crystal & case & functional & remark & initial-state contribution to the O 1s binding energy shift from the average over O atoms in the defect-free film [eV] & ΔE$_{B}$(O 1s, initial state) with respect to the same site in the defect-free cell [eV] \\
\hline
a-InGaZnO$_{4}$ & O atom (bonded to 1 In and 3 Zn; 3.96 Å from the defect) at an O vacancy holding two H (charge +2; as one H on metal and a hydroxyl; the missing O was bonded to 3 In and 1 Zn; nearest metals Zn at 1.7 Å, In at 2.2 Å, In at 2.3 Å, In at 2.5 Å and Zn at 3.0 Å) & DFT (r2SCAN) & not checked against measurements; a learned potential made the glass; without the cell's charged background, about 0.2 eV higher per unit of positive charge; with the core hole its sign may differ & 0.10 & 0.02 \\